Simulation summary

crystal  space group  theory  result
Ni$_2$RaS$_4$  P2$_1$/m, No. 11  r2SCAN  computed direct gap E$_g$,dir with spin-orbit coupling included 0.88 eV
AlMg$_2$Si  P2$_1$/m, No. 11  r2SCAN  R at λ = 450 nm 67 %; R at λ = 550 nm 65 %; R at λ = 633 nm 62 %; R at λ = 650 nm 61 %
Cs$_3$F$_9$Hg$_2$Pb  P-3m1, No. 164  r2SCAN  mean net atomic charge of Cs from Bader analysis 0.92 e; mean net atomic charge of Pb from Bader analysis 1.60 e; mean net atomic charge of Hg from Bader analysis 1.30 e; mean net atomic charge of F from Bader analysis -0.77 e
BaCa$_2$MgZn$_4$  R-3m, No. 166  r2SCAN  R at λ = 450 nm 56 %; R at λ = 550 nm 66 %; R at λ = 633 nm 68 %; R at λ = 650 nm 69 %